Simulation summary

Crystal  Symmetry  Case  measured  Method  Remark  Result
K4PdP2S8  P-1  Te substituting for S (site 4 of 4), 1 in 16  -  vdW-DF3-opt2  doubtful: it includes the strain energy of another functional's geometry  substitution energy 1.10 eV
tetragonal Ru4Mn2Mo5Ta  I4mm, no. 107  -  -  r²SCAN+rVV10  -  theoretical energy band gap 0.00 eV
monoclinic NiK4O4  C2/m, no. 12  -  -  DFT-LDA  doubtful: it includes the strain energy of another functional's geometry  enthalpy of formation -1.48 eV/atom
NbV3Au2  Amm2  -  -  RPA@r²SCAN  -  enthalpy of formation -0.05 eV/atom
monoclinic MnCs2Cl4  C2/m, no. 12  -  MnCs2Cl4 (α (low-temperature, K2NiF4 type), I4/mmm): ordered moment 4.9 μB (for Mn, 4.2 K, neutron diffraction)  rSCAN  -  largest atomic spin magnetic moment 4.405 Bohr magnetons
tetragonal In5MgSe8  I-4m2, no. 119  neutral missing In atom (v_In) (6-fold site), 28-atom simulation cell, with respect to the elemental phases  -  DFT (r2SCAN)  -  defect formation enthalpy ΔHf 2.00 eV
monoclinic AlSc3Y2N6  C2, no. 5  -  -  HISS  -  theoretical largest energy gap near the Fermi level 1.938 eV; theoretical HOMO-LUMO gap 1.938 eV
tetragonal Al14CdCaSr4  I-42m, no. 121  -  -  hybrid DFT (HSE06)  -  theoretical energy band gap 0.00 eV
Y2ScIn3Se6  C2/m  -  -  DFT (r2SCAN)  -  hole conductivity effective mass (directional harmonic mean) 0.224 m_e
triclinic CaGe2O5  -  substitutional Rh impurity at the Ge site (Rh_Ge) (site 1 of 3), 1 of 8 replaced  -  DFT (r2SCAN)  doubtful: two programs disagree under PBEsol  substitution energy 3.21 eV
cubic Mo7Nb9  Pm-3m, no. 221  substitutional Cr impurity at the Mo site (Cr_Mo) (site 2 of 3), 1 of 14 replaced  -  HSE12  -  average DOS within approximately ±0.4 eV of the Fermi level 0.633 states/eV per atom
monoclinic SnTi2ZrSe8  C2/m, no. 12  neutral missing Se atom (v_Se) (next to 1 Sn, 1 Ti and 1 Zr), 36-atom simulation cell, with respect to the elemental phases  -  PET-MAD-S 1.6 (machine-learned potential)  doubtful: it includes the strain energy of another functional's geometry  defect formation enthalpy ΔHf 1.53 eV
(1 1 0) monoclinic Cu2Ac2O5 surface  C2/m, no. 12  film 7.8 angstroms in thickness  -  HISS  -  ionisation energy 4.48 eV
Li2Ba2SbBi  P-6m2  -  -  DFT-LDA  doubtful  one-third of the trace of the high-frequency dielectric tensor 11.52; orientationally averaged refractive index in the long-wavelength limit 3.394
rhombohedral NiRhBa2  R3m, no. 160  neutral antisite Ni on the Rh sublattice (Ni_Rh), 28-atom simulation cell, with respect to the elemental phases  -  SevenNet-l3i5 (machine-learned potential)  -  defect formation enthalpy ΔHf 0.64 eV
orthorhombic Zr4CO  Pnc2, no. 30  neutral missing O atom (v_O), 24-atom supercell  -  r²SCAN+D3(BJ)  -  average DOS within approximately ±0.4 eV of the Fermi level 0.722 states/eV per atom
tetragonal ZnSr2O2I2  I4/mmm, no. 139  2D sheet, 1-layer  -  MACE-MPA-0+D3(BJ) (machine-learned potential)  -  cleavage energy Ecl 0.34 J m-2
monoclinic HgZn3Se4  Cm, no. 8  -  -  DFT (r2SCAN)  -  K0 60 GPa
rhombohedral CrKSeTe  R3m, no. 160  -  -  DFT (r2SCAN)  -  unit-cell parameter a 3.989 angstrom; lattice parameter c 23.08 angstrom; density 4.661 g/cm³; mean distance to the closest neighbouring atom 2.811 angstrom; shortest interatomic distance 2.638 angstrom
Mg4IrRhGe2  P-6m2  Al substituting for Ge (next to 3 Ir), 1 in 8  -  DFT (r2SCAN)  -  unit-cell parameter a 4.271 angstrom; lattice parameter c 8.769 angstrom; doped-site bond distance d_avg, averaged over the 3 nearest neighbours 2.491 angstrom; relative change in mean atomic volume 0.157 %
orthorhombic RbCsBr2F2  Cmcm, no. 63  -  -  hybrid DFT (HSE06)  -  theoretical energy band gap 3.85 eV
Ga3AlPSb3  -  (11-20) film, about 8 Å thick (on the ordered crystal's own axes), with Bi for the outermost Sb  -  HISS  -  ionisation energy 4.99 eV
alpha-MoB2  P6/mmm, no. 191  substitutional Cr impurity at the Mo site (Cr_Mo), 1 of 8 replaced  -  DFT (r2SCAN)  doubtful  M_tot per cell 2.522 Bohr magnetons
orthorhombic Rh3VLa2As4  C222, no. 21  -  -  PBEsol+DMFT  -  largest screened d-shell local moment in the paramagnetic phase 1.773 Bohr magnetons; largest instantaneous d-shell magnetic moment 2.527 Bohr magnetons